Simulation summary

Task: estimate the r2SCAN result for La<sub>2</sub>FeScO<sub>6</sub> (No. 123) (at 10 GPa) (remark: doubtful).
Answer: largest spin moment on one atom 2.294 μB

Q: What does PET-MAD-S 1.6 (machine-learned potential) give for CaF2-type nickel disilicide (-1% biaxial strain in the (001) plane)?
A: The energy relative to the unstrained cell is 2.326 meV/atom and the mean in-plane stress, positive in tension is -2.869 GPa.